First-principles data

formula, symmetry, case, theory, remark, energy of substitution [eV]
stibnite Sb2S3, Pnma, "In substituting for Sb (5-fold site), 1 in 16", HSE06+D3(BJ), doubtful: it includes the strain energy of another functional's geometry, -0.43